According to PET-OMAD-S (machine-learned potential), the (101) surface of Zr4AlAs (P4/mcc) (8.4 Å film) has a surface energy of 1.7 J/m².
According to LDA, the Au2AgSn4(10-11) surface (R-3m, rhombohedral) (7.8 Å film) (remark: doubtful: it includes the strain energy of another functional's geometry) has a surface energy of 0.7 J/m².